According to r2SCAN, LaYSi2O7 in C2/c, No. 15 (ordering with C2 symmetry, 33% of pairs unlike) has a relative energy vs. the C2 ordering with 100% heteroatomic pairs of 22.15 meV per atom.